DFT results

compound	symmetry	case	theory	result
HfSn2SiO8	No. 71	-	DFT-PBEsol	static dielectric constant 25.1
Ir3Sn7	Im-3m	Fe substituting for Ir, 1 in 12	DFT-PBEsol	density of states within about 0.4 eV of the Fermi level 0.263 states/eV per atom